Calculated properties

According to HSE12s, Sr₃Au₄Cu₂ (001) (space group C2/m, No. 12) (film thickness 8.4 Å) has a calculated band gap of 0.0 eV.
At the r2SCAN level, FeCu₂Al₄ (101) (space group I4/mmm, No. 139) (film thickness 3.8 Å) shows a work function of 4.5 eV.